DFT results

Formula & Case & Method & Remark & Lowest-formation-energy charge state with the Fermi level at the valence band edge of amorphous InGa$_3$Zn$_2$O$_8$ [e] & Stable charge state at the CBM of amorphous InGa$_3$Zn$_2$O$_8$ [e] \\
\hline
F_i near the a-HfO$_2$/a-InGa$_3$Zn$_2$O$_8$ interface & defect bonded to 1 Hf and 1 Zn at q = +1 and to 2 Hf and 1 Zn at q = -1, located in amorphous HfO$_2$ 0.1 Å from interface 1 & HISS & one site in one model; shallow levels aren't counted & 1 & -1 \\
germanium substituting for gallium together with added hydrogen near the amorphous Al$_2$O$_3$/amorphous InGa$_3$Zn$_2$O$_8$ interface & depth in a-InGa$_3$Zn$_2$O$_8$ = 2.1 Å, relative to interface 1 & HISS & one site in one model; shallow levels aren't counted; includes a wider rearrangement of the stack & 2 & 0.00 \\